| compound | symmetry | system | measured | theory | result |
|---|---|---|---|---|---|
| Sc₄RuRhPb₂ | P4/mmm | - | - | r²SCAN | shear modulus 29 GPa; Young's modulus 79 GPa |
| Pt₃Ag₂B | Cmcm | - | - | r²SCAN+D4 | volume 14 Å³ per atom |
| Rh₃Ge | Pm3̄m | - | - | r²SCAN+rVV10 | magnetic moment 0.0 μB per atom |
| (001)-oriented AuHf₃₀SbC₁₅Br₂₉ surface | Cm | - | - | the study of adsorption in HSE06+D4 (starting from r²SCAN's structures) | adsorption energy of H by HSE06+D4 -0.60 eV; adsorption energy of OH by HSE06+D4 0.09 eV; adsorption energy of H less that of OH by HSE06+D4 -0.69 eV |
| PbScAlS₄ | P2₁ | - | - | r²SCAN | bulk modulus 25 GPa |
| Si39BC39As | P1 | - | - | DD-r²SCANH with spin-orbit coupling | calculated band gap 3.2 eV |
| fergusonite LaNbO4 | C2/c | - | - | r²SCAN | electronic permittivity 4.41; lowest optical vibration at Γ 92 cm⁻¹; highest vibration at Γ, with the longitudinal shift 827 cm⁻¹; mean frequency of the polar vibrations 119 cm⁻¹ |
| KBaScMoO₆ | P4/nmm | - | - | r²SCAN | bulk modulus 142 GPa |
| LaSi | Cmcm | (010) surface | - | GGA-PBEsol | surface energy 0.7 J/m² |
| CsTl3F4 | Pm | - | - | a fit to the RPA's screening (on r²SCAN's bands) | inverse range of the screening 1.22 Å⁻¹ |
| Ta3Te2 | I4/mmm | (001) surface | - | r²SCAN+rVV10 | surface energy 0.2 J/m² |
| KLi₉Ba₁₇Sc₉Si₁₈ | Pmm2 | - | - | r²SCAN+rVV10 | bulk modulus 37 GPa |
| (101̄7)-oriented ZnZrO₃ surface | R3̄ | - | - | r²SCAN | surface energy 0.8 J/m² |
| InGa4N5 | I-4 | - | - | r²SCAN | shear modulus 97 GPa; Young's modulus 248 GPa |
| CsPr5Ru9Ir3Si10Sb2 | Pmm2 | - | - | r²SCAN | volume 19 Å³ per atom |
| (010)-oriented La₂SnO₂S₃ surface | Pnma | - | - | r²SCAN+rVV10 | surface energy 1.0 J/m² |
| (123̄2)-oriented Ba₄SnO₆ surface | R3̄c | - | - | r²SCAN | surface energy 0.8 J/m² |
| (201)-oriented Ba₂PtScO₃ surface | P4/nmm | - | - | r²SCAN | surface energy 0.6 J/m² |
| ZnBeTe₂ | I4̄2d | - | - | HSE06 | calculated least direct gap 2.85 eV; calculated band gap with spin-orbit coupling 2.46 eV; density 5.38 g/cm³; energy above competing phases 11 meV/atom |
| ordered Hg₀.₅Zn₀.₅SnP₂ | I4̄ | - | - | HSE06 | magnetic moment 0.0 μB per atom |
| CsNO₃ | R3m | - | CsNO3 (P31): formation enthalpy = -118.11 kcal/mol (298 K) | r²SCAN+rVV10 | formation energy -1.1 eV per atom |
| TaW₄Sb | I4/mmm | - | - | r²SCAN | density 14.86 g/cm³; energy above competing phases 113 meV/atom; cohesive energy 7.03 eV/atom; states at Fermi level 0.36 per eV per atom |
| pyrochlore Gd₂Hf₂O₇ | - | - | - | BEEF-vdW | volume 14 Å³ per atom |
| Al₆O | P3m1 | - | - | r²SCAN+rVV10 | mean surface energy of the equilibrium shape 1.13 J/m²; share of the equilibrium shape on its main form of face 28 %; flatness of the equilibrium shape 1.21; sphericity of the equilibrium shape 0.90; formation energy of a 5 nm particle -0.595 eV per atom |